Calculated properties

crystal	space group	experiment	method	remark	result
AuCuSbBi	P3m1	-	PET-OMat-S (machine-learned potential)	-	elastic constant C44 18.61 GPa; Poisson's ratio (Hill) 0.397; longitudinal acoustic velocity (polycrystalline average) 3.006 km s⁻¹; S-wave velocity of the polycrystalline material 1.245 km s⁻¹; ΘD (elastic) 147.2 K
Sr6GaAs5	P6_3/mcm, No. 193	-	PET-OMAD-S (machine-learned potential)	-	elastic constant C44 16.72 GPa; Poisson's ratio (Hill) 0.235; longitudinal acoustic velocity (polycrystalline average) 3.723 km s⁻¹; S-wave velocity of the polycrystalline material 2.191 km s⁻¹; ΘD (elastic) 224.8 K
Mn6GaGe	P4/mmm	-	PET-OMat-S (machine-learned potential)	-	elastic constant C44 121.3 GPa; Poisson's ratio (Hill) 0.314; longitudinal acoustic velocity (polycrystalline average) 5.270 km s⁻¹; S-wave velocity of the polycrystalline material 2.745 km s⁻¹; ΘD (elastic) 397.5 K
RuCoSnAl	P4mm, No. 99	-	MACE-MPA-0 (machine-learned potential)	-	elastic constant C44 81.56 GPa; Poisson's ratio (Hill) 0.298; longitudinal acoustic velocity (polycrystalline average) 5.637 km s⁻¹; S-wave velocity of the polycrystalline material 3.025 km s⁻¹; ΘD (elastic) 414.0 K
MgAg2SnS4	I-4, No. 82	-	PET-OMAD-S (machine-learned potential)	-	elastic constant C44 22.84 GPa
γ-MoC	P-6m2	MoC (hexagonal): Poisson's ratio 0.204; MoC (phase not stated): Debye temperature 620 K	MACE-MPA-0 (machine-learned potential)	-	elastic constant C44 111.2 GPa; Poisson's ratio (Hill) 0.324; longitudinal acoustic velocity (polycrystalline average) 8.020 km s⁻¹; S-wave velocity of the polycrystalline material 4.096 km s⁻¹; ΘD (elastic) 628.4 K
MoPdGe	P-62m, No. 189	-	MACE-MPA-0 (machine-learned potential)	doubtful: it relaxed to a cell whose proportions differ from the given one's by over 8%	elastic constant C44 114.8 GPa; Poisson's ratio (Hill) 0.354; longitudinal acoustic velocity (polycrystalline average) 5.309 km s⁻¹; S-wave velocity of the polycrystalline material 2.527 km s⁻¹; ΘD (elastic) 343.6 K
Ti2NP	R-3m, No. 166	-	PET-OMat-S (machine-learned potential)	-	elastic constant C44 132.7 GPa; Poisson's ratio (Hill) 0.271; longitudinal acoustic velocity (polycrystalline average) 8.373 km s⁻¹; S-wave velocity of the polycrystalline material 4.693 km s⁻¹; ΘD (elastic) 670.9 K